Computed values

formula	symmetry	method	result
triclinic Au3Sb2Sr	P-1, #2	r2SCAN+rVV10	Au 5d orbital occupancy per atom 9.7; DOS-weighted average of E − EF over occupied Au 5d states -4.88 eV; Sb 5s orbital occupancy per atom 1.8; DOS-weighted average of E − EF over occupied Sb 5s states -9.92 eV; Sb 5p orbital occupancy per atom 3.9; DOS-weighted average of E − EF over occupied Sb 5p states -3.56 eV
monoclinic Am2Cl8Cs	C2/m, #12	r2SCAN+rVV10	Cs 5p orbital occupancy per atom 6.0; DOS-weighted average of E − EF over occupied Cs 5p states -6.21 eV; Am 6d orbital occupancy per atom 1.9; Am 5f orbital occupancy per atom 6.1; DOS-weighted average of E − EF over occupied Am 5f states -0.94 eV; Cl 3p orbital occupancy per atom 5.3